Calculated properties

## Zn2Al2S5 [P2_1, No. 4]
r²SCAN results
remark: signs depend on the cell's orientation
ionic Pockels tensor component r22^ion: 0.00 pm/V
ionic Pockels tensor component r32^ion: -0.24 pm/V
ionic Pockels tensor component r12^ion: -0.20 pm/V
ionic Pockels tensor component r43^ion: -0.15 pm/V
ionic Pockels tensor component r61^ion: -0.11 pm/V
ionic Pockels tensor component r41^ion: 0.05 pm/V

## SrCu2S2 [Pnma]
r²SCAN results
remark: without LO-TO splitting
maximum zone-center phonon frequency (no LO-TO splitting): 323 cm^-1